Calculated properties

We ran HSE06+D3(BJ) on a neutral C vacancy in Y2CI2 (R-3m) (35-atom cell) (remark: doubtful) and found that its net spin moment of the cell is 0.500 μB and its largest spin moment on one atom is 0.020 μB.

When V substituting for Hf in Hf2MoO6 (C2/m) (25% V) is calculated with DFT-r2SCAN, the net spin moment of the cell is 5 μB.

When gallium replacing titanium in pyrochlore lutetium titanate (Fd-3m) (1 out of 8) is calculated with DFT-r2SCAN, the net spin moment of the cell is 0.977 μB and the largest spin moment on one atom is 0.071 μB.

When Cs substituting for Fr in Fr2CoF6 (Fm-3m) (12.5% Cs) is calculated with DFT-r2SCAN, the net spin moment of the cell is 20 μB and the largest spin moment on one atom is 3.445 μB.

When a neutral missing arsenic atom in a sheet of AsSe2 (30-site supercell) is calculated with DFT-PBEsol (remark: doubtful), the net spin moment of the cell is 0.474 μB and the largest spin moment on one atom is 0.038 μB.

We ran DFT (LDA) on tantalum replacing cadmium in CdAs2 (cadmium diarsenide) (I4122) (1 out of 8) and found that its net spin moment of the cell is 1.056 μB and its largest spin moment on one atom is 0.785 μB.

When a neutral missing zinc atom (site 5 of 6) in MgZn6O7 (R3m) (42-site supercell) is calculated with DFT-PBEsol (remark: doubtful: the moment doesn't fit the electron count, so bands are partly filled on this k-mesh), the net spin moment of the cell is 1.84 μB and the largest spin moment on one atom is 0.323 μB.

When silicon replacing phosphorus (site 3 of 3) in Al3NP2 (P-4m2) (1 out of 16) is calculated with DFT-HSE06 (remark: doubtful), the net spin moment of the cell is 1 μB.

We ran DFT-HSE06 on a neutral missing tellurium atom (site 1 of 3) in Ti2MnTe6 (P-3m1) (36-site supercell) and found that its net spin moment of the cell is 14.88 μB and its largest spin moment on one atom is 4.108 μB.

When rhenium replacing silicon in zinc silicate-II (1 out of 4) is calculated with DFT-r2SCAN, the net spin moment of the cell is 1.074 μB.

We ran r2SCAN+D3(BJ)-ATM on a neutral missing germanium atom (site 3 of 7) in ordered Sn0.4375Ge0.4375Si0.125 (P3m1) (48-site supercell) (remark: doubtful: the moment doesn't fit the electron count, so bands are partly filled on this k-mesh) and found that its net spin moment of the cell is 0.888 μB and its largest spin moment on one atom is 0.121 μB.

We ran DFT-r2SCAN on a neutral missing scandium atom (site 2 of 2) in YSc4In3N8 (P2/m) (32-site supercell) (remark: doubtful: the moment doesn't fit the electron count, so bands are partly filled on this k-mesh) and found that its net spin moment of the cell is 2.664 μB and its largest spin moment on one atom is 0.328 μB.

When silver replacing zinc in ecandrewsite (zinc metatitanate) (1 out of 8) is calculated with DFT-r2SCAN, the net spin moment of the cell is 1 μB and the largest spin moment on one atom is 0.447 μB.

When chlorine replacing selenium (site 2 of 4) in ordered W0.25Mo0.75Se2 (P-6m2) (12.5% Cl substitution) is calculated with r2SCAN+D3(BJ), the net spin moment of the cell is 1 μB and the largest spin moment on one atom is 0.863 μB.

When gallium replacing cadmium (site 5 of 5) in Cd5ZnSe5Te (Pmm2) (1 out of 10) is calculated with DFT-r2SCAN (remark: doubtful), the net spin moment of the cell is 0.111 μB and the largest spin moment on one atom is 0.028 μB.

When selenium replacing chlorine (next to 2 Mn) in Fr2MnCl4 (I4/mmm) (1 out of 16) is calculated with DFT-PBEsol (remark: doubtful), the net spin moment of the cell is 0.000 μB and the largest spin moment on one atom is 4.347 μB.

When vanadium replacing silicon (site 1 of 3) in GeSi5C5Sn (P3) (1 out of 15) is calculated with DFT (LDA), the net spin moment of the cell is 1 μB and the largest spin moment on one atom is 0.855 μB.

We ran PBEsol+D3(BJ) on a neutral missing iodine atom in AgC4NH3I (P-1) (60-site supercell) and found that its net spin moment of the cell is 0.954 μB and its largest spin moment on one atom is 0.028 μB.

We ran DFT-HSE06 on S substituting for O (4-fold site) in GdNiO3 (Pnma) (1 in 24) (remark: doubtful) and found that its net spin moment of the cell is 64 μB.

When niobium replacing uranium in K2UO4 (potassium uranate) (Cmmm) (25% Nb substitution) is calculated with MS1, the net spin moment of the cell is 1.001 μB and the largest spin moment on one atom is 0.194 μB.

When a neutral P interstitial in CsTaP2O8 (C2/m) (48-atom cell) is calculated with DFT-PBEsol, the net spin moment of the cell is 1 μB and the largest spin moment on one atom is 0.194 μB.

When a neutral Cl vacancy in Rb2LiLuCl6 (Fm-3m) (40-atom cell) is calculated with PBEsol+D3, the net spin moment of the cell is 1 μB and the largest spin moment on one atom is 0.468 μB.

When a neutral Al vacancy (site 3 of 5) in Ga3Al5As8 (Pm) (32-atom cell) is calculated with DFT-r2SCAN (remark: doubtful: the moment doesn't fit the electron count, so bands are partly filled on this k-mesh), the net spin moment of the cell is 1.37 μB and the largest spin moment on one atom is 0.264 μB.

We ran PBEsol+D3 on arsenic replacing tellurium in Rb2ZnTe2 (Ibam) (1 out of 12) and found that its net spin moment of the cell is 1 μB and its largest spin moment on one atom is 0.681 μB.